First-principles data

With PET-MAD-S 1.6+D3(BJ) (machine-learned potential), we obtain for C22H4F8O2 (P-1) (remark: without LO-TO splitting) a highest zone-center phonon of 3198 cm⁻¹.